formula, system, method, remark, shortest O-Al bond distance [Å], largest bond length d(O–Al) [Å]
α-Al2O3 with a hydroxylated (0001) facet carrying terminal OH at 5.1 nm⁻² and bridged OH at 5.1 nm⁻², "surface O atom (bonded to 3 Al; 2.4 Å below the adsorbate-free surface's top heavy atom) beside reacted aniline (turned into C6H8N (with H from the slab, with no bond to the surface)), surface coverage 0.73 nm⁻²", r2SCAN+rVV10, other products may be lower, 1.74, 1.87